formula; case; theory; Fe site-projected magnetic moment inside the PAW augmentation sphere, defect charge -1 [μB]; Fe site-projected magnetic moment inside the PAW augmentation sphere, defect charge -2 [μB]
YAG (yttrium aluminium garnet); iron substituting for yttrium; r2SCAN meta-GGA; 3.67; 3.06